Calculated properties

At the r2SCAN level, Cd3Se2Te (space group Cmc2_1) (-1.2% [100] uniaxial strain) shows an energy relative to the unstrained structure of 0.574 meV per atom and an axial stress under uniaxial loading (tensile positive) of -0.502 GPa.